First-principles data

Task: estimate the HSE06 result for BaFeRhO6 in P312, trigonal (under 3 GPa) (remark: doubtful).
Answer: computed Eg 1.63 eV